| Formula | Symmetry | Functional | Result |
|---|---|---|---|
| Au1 Nb2 Ta1 | Cmmm | DFT-r2SCAN | ρλ figure of merit along the worst transport axis 15.1 ×10⁻¹⁶ Ω m² |
| IrAu3Zn6 | P21/m | DFT-r2SCAN | ρλ figure of merit along the worst transport axis 21.1 ×10⁻¹⁶ Ω m² |
| In1 S1 Y2 | R3m | r2SCAN+rVV10 | ρλ figure of merit along the worst transport axis 33.4 ×10⁻¹⁶ Ω m² |
| Hf1 Rh3 Y2 | P-3m1 | DFT-r2SCAN | ρλ figure of merit along the worst transport axis 13.4 ×10⁻¹⁶ Ω m² |
| Ti2NbPd | P4/mmm | DFT-r2SCAN | ρλ figure of merit along the worst transport axis 10.8 ×10⁻¹⁶ Ω m² |
| Co1 In5 Y1 | P4/mmm | DFT-r2SCAN | ρλ figure of merit along the worst transport axis 29.1 ×10⁻¹⁶ Ω m² |
| Ca2 Ga3 Ge1 Ni4 | P-4m2 | DFT-r2SCAN | ρλ figure of merit along the worst transport axis 25.4 ×10⁻¹⁶ Ω m²; current spin polarisation P 17 % |
| SnV6O12 | R-3 | r2SCAN+U | ρλ figure of merit along the worst transport axis 111 ×10⁻¹⁶ Ω m²; current spin polarisation P 100 % |
| Ge4 P4 Rh1 | P1 | DFT-r2SCAN | ρλ figure of merit along the worst transport axis 32.6 ×10⁻¹⁶ Ω m² |
| TaRh2Ir | P4/mmm | DFT-r2SCAN | ρλ figure of merit along the worst transport axis 11.4 ×10⁻¹⁶ Ω m² |
| LaAl | Cmcm | DFT-r2SCAN | ρλ figure of merit along the worst transport axis 55.3 ×10⁻¹⁶ Ω m² |
| Cu1 Ir1 Ta1 | Imm2 | DFT-r2SCAN | ρλ figure of merit along the worst transport axis 34.7 ×10⁻¹⁶ Ω m² |
| Al1 Pt1 Sc1 Si1 | C2/m | DFT-r2SCAN | ρλ figure of merit along the worst transport axis 29.2 ×10⁻¹⁶ Ω m² |
| Cu2 In1 Ru1 Y4 | R-3m | DFT-r2SCAN | ρλ figure of merit along the worst transport axis 26.7 ×10⁻¹⁶ Ω m² |
| Pd6PtAu5 | Immm | DFT-r2SCAN | ρλ figure of merit along the worst transport axis 12.2 ×10⁻¹⁶ Ω m² |
| Cr2 Se2 Te1 | Immm | DFT-r2SCAN | ρλ figure of merit along the worst transport axis 106 ×10⁻¹⁶ Ω m²; current spin polarisation P 100 % |